DFT results

Calculations on Dy on Sc's site in Sc2Se3 in C2/m (site 2d at 0 0.5 0.5, in the growth that favours it most) with r²SCAN with HSE06 band edges yield a ΔH$_{f}$ (E$_{F}$ = E$_{VBM}$ + E$_{g}$/2) of 0.06 eV.
With r2SCAN meta-GGA, we obtain for a dilute substitutional oxygen impurity at the nitrogen site (O$_{\mathrm{N}}$) in tetragonal V$_{8}$N in P4$_{2}$/mnm (remark: with a chemical potential of -3.48 eV for the replaced atom) a solution enthalpy referenced to the pure solute element of -4.89 eV.
Calculations on a substitutional lanthanum impurity at the hafnium site paired with a substitutional yttrium impurity at the hafnium site (LaHf–YHf) in zircon-type hafnium orthosilicate with PBE0 (remark: a lower state of La_Hf–Y_Hf(+1) may be missing) yield an E(+/0) - E$_{VBM}$ of 0.62 eV.
With r²SCAN with HSE06 band edges, we obtain for a calcium-on-germanium antisite defect (CaGe) in tetragonal ordered CaGe$_{0.5}$Si$_{0.5}$N$_{2}$ in I$\bar{4}$ (host decomposition products as atomic reservoirs) a ΔH$_{f}$ (E$_{F}$ = E$_{VBM}$ + E$_{g}$/2) of 3.31 eV.
Calculations on a configurationally random alloy of (Ti$_{0.25}$Cr$_{0.75}$)$_{2}$AlC in P6$_{3}$/mmc with r2SCAN meta-GGA yield a mean absolute spin magnetic moment within Cr atomic spheres of 1.30 Bohr magnetons and a mean absolute spin magnetic moment within C atomic spheres of 0.07 Bohr magnetons.
With HSE06 hybrid DFT, we obtain for a substitutional oxygen impurity at the fluorine site (OF) in tetragonal SrZnAsF in P4/nmm an E(0/-) - E$_{VBM}$ of 0.04 eV and an E$_{CBM}$ - E(0/-) of 1.46 eV.
Calculations on a substitutional lithium impurity at the calcium site (LiCa) in trigonal Ca$_{3}$SeS$_{2}$ in P$\bar{3}$m1 (Wyckoff 2d, x = 1/3, y = 2/3, z = 0.33) with r²SCAN with HSE06 band edges (remark: further charges may be stable) yield a zero-phonon line energy E$_{ZPL}$ for capture of an electron by the defect with charge 0 of 2.48 eV.
With r²SCAN+rVV10 with HSE06 band edges, we obtain for Cl on As's site in Ca3AsCl3 in Pm-3m (remark: further charges may be stable) a no. of unpaired e⁻ (charge +2) of 0.00, a no. of unpaired e⁻ (charge +1) of 1 and a no. of unpaired e⁻ (charge 0) of 2.
Calculations on a substitutional magnesium impurity at the gallium site (MgGa) in tetragonal Ga$_{2}$AlSb$_{3}$ in I$\bar{4}$m2 (Δμ at the growth limit of lowest defect ΔH$_{f}$) with r²SCAN+rVV10 with HSE06 band edges yield a ΔH$_{f}$ (E$_{F}$ = E$_{VBM}$ + E$_{g}$/2) of 0.34 eV.
Calculations on monoclinic C$_{4}$H$_{2}$O$_{4}$Pb in P2$_{1}$/c with r²SCAN+rVV10 yield a layer thickness d (between outermost atomic centres) of 9.47 angstrom, a centre-to-centre layer separation in the crystal of 9.07 angstrom and a min. interlayer contact length of 2.31 angstrom.
Calculations on Sm substituting for Pd in MgPd₂PtO₆ in Cmmm (in equilibrium with the host's decomposition products) with r²SCAN with HSE06 band edges yield a ΔH$_{f}$ (E$_{F}$ = E$_{VBM}$ + E$_{g}$/2) of 2.08 eV.
Calculations on a substitutional calcium impurity at the hafnium site paired with a substitutional lanthanum impurity at the hafnium site (CaHf–LaHf) in monoclinic hafnium dioxide in P2$_{1}$/c with HSE06 hybrid DFT (remark: the host may rearrange around Ca_Hf–La_Hf(0); the host may rearrange around Ca_Hf–La_Hf(-1)) yield an E(0/-) - E$_{VBM}$ of 0.79 eV and an E$_{CBM}$ - E(0/-) of 4.90 eV.